DFT results

Q: What does r²SCAN give for the Σ3 (77-5)/(-1 -1 11)[1-10] asymmetric tilt grain boundary in fcc Au?
A: The shortest Au-Au distance is 2.77 Å.